Simulation summary

Task: estimate the HSE06 result for Cd4ZnS4Te [I-4m2].
Answer: computed smallest direct gap 1.424 eV

Task: estimate the HSE06 result for CsZnBiF6 [P312] (-1.5% biaxial strain in the (10-10) plane).
Answer: computed bandgap energy 5.9 eV